Calculated properties

[SevenNet-l3i5 (machine-learned potential)] BaAgPSe3 (P21/m) (remark: without LO-TO splitting): highest-frequency Γ mode without LO–TO splitting = 347 cm^-1
[DFT-PBEsol] BiGaO3 (Pcca): calculated energy gap = 1.84 eV
[r2SCAN-L] LaPtAuIn (R3m): N(E) within ~0.2 eV of EF = 0.592 states/eV per atom, average band velocity magnitude at EF = 5.691 10⁵ m/s
[r2SCAN+D3(BJ)-ATM] CsK4CuO2Se (P4/mmm), +1.5% uniaxial strain along [001], other dimensions held (remark: without LO-TO splitting): highest-frequency Γ mode without LO–TO splitting = 629 cm^-1
[DFT-PBEsol] YIn3 (I4/mmm): in-plane ρλ product = 12.19 10⁻¹⁶ Ω m², c-axis resistivity–mean free path product = 10.02 10⁻¹⁶ Ω m²
[optB86b-vdW] CrRu2Si (R-3m) (remark: doubtful: it includes the strain energy of another functional's geometry): formation energy = -0.38 eV per atom
[DFT-PBEsol] SrAgSCl (P4/nmm): lowest zone-center optical phonon frequency (negative if imaginary) = 45.35 cm^-1
[rVV10] C6H4ClNO2 (P1), at 4 GPa (remark: without LO-TO splitting): highest-frequency Γ mode without LO–TO splitting = 3164 cm^-1
[DFT-PBEsol] LaInF6 (Fm-3m): Hill-averaged shear modulus GH = 26.10 GPa, VRH Young's modulus = 70.24 GPa, second-order elastic constant C11 = 191.8 GPa, second-order elastic constant C12 = 17.70 GPa, second-order elastic constant C44 = 8.01 GPa
[DFT-r2SCAN] SnGeAs2 (I-42d) (remark: doubtful: it relaxed to a cell whose proportions differ from the given one's by over 8%): lowest zone-center optical phonon frequency (negative if imaginary) = 51.09 cm^-1
[HSEsol] Ti2In (Cmcm): calculated energy gap = 0.00 eV
[DFT-PBEsol] Pb4O2SBr2 (C2/m) (remark: without LO-TO splitting): highest-frequency Γ mode without LO–TO splitting = 429 cm^-1
[DFT-r2SCAN] Nb3W2Al (P4/mmm): phonon-limited in-plane resistivity ρab at 300 K = 27.34 μΩ-cm, phonon-limited resistivity along the c axis at 300 K = 28.18 μΩ-cm, λep = 0.355, electron mean free path at 300 K = 6.484 nm
[DFT (LDA)] Mn3Co (Pm-3m) (remark: doubtful): formation energy = -0.06 eV per atom
[DFT-HSE06] MoCrB2 (Amm2) (remark: without LO-TO splitting): highest-frequency Γ mode without LO–TO splitting = 794 cm^-1
[SevenNet-0+D3(BJ) (machine-learned potential)] MgCdZn4Se2Te4 (C222): mean atomic volume = 28.0 Å3/atom
[DFT-PBEsol] MgCdZn3Te5 (Imm2): reciprocal of the direction-averaged inverse hole effective mass = 0.243 m₀, Hill-averaged shear modulus GH = 18.09 GPa, VRH Young's modulus = 47.88 GPa, Hill-averaged Poisson ratio = 0.323, longitudinal sound velocity vl (polycrystalline) = 3.598 km/s
[DFT-r2SCAN] Pd2CuSn2 (P-3m1): lowest zone-center optical phonon frequency (negative if imaginary) = 75.99 cm^-1
[DFT-PBEsol] SrPtAs2O8 (C2/m): formation energy = -1.46 eV per atom
[r2SCAN+SOC] LaScZn2 (P4/mmm): N(E) within ~0.2 eV of EF = 0.961 states/eV per atom, average band velocity magnitude at EF = 2.895 10⁵ m/s
[DFT-r2SCAN] BaMnSO (P21/m), +1% biaxial strain in the (010) plane: Γ-point frequency of the computational cell's topmost phonon branch = 633.3 cm^-1, largest local spin magnetic moment μ_spin = 3.889 Bohr magnetons, strain-induced change in total energy = 1.823 meV atom⁻¹, ⟨σ∥⟩ (tension positive) = 1.417 GPa
[r2SCAN+rVV10] CoWP2 (P63/mmc): mean atomic volume = 13.0 Å3/atom
[DFT-PBEsol] Ir2Al2Ge (P-3m1): second-order elastic constant C33 = 302.1 GPa, second-order elastic constant C44 = 87.72 GPa, Hill-averaged Poisson ratio = 0.321, longitudinal sound velocity vl (polycrystalline) = 5.225 km/s, transverse sound velocity vt of the polycrystalline aggregate = 2.681 km/s, Debye characteristic temperature from elastic data = 358.4 K
[PET-MAD-S 1.6 (machine-learned potential)] BeHgSi2P4 (I-4): second-order elastic constant C44 = 66.64 GPa, Hill-averaged Poisson ratio = 0.254, longitudinal sound velocity vl (polycrystalline) = 6.077 km/s, transverse sound velocity vt of the polycrystalline aggregate = 3.489 km/s, Debye characteristic temperature from elastic data = 433.5 K